{"formula": "Sb₂SeTe₂", "sg": "#71", "xc": "PBEsol", "formation energy [eV/atom]": -0.10}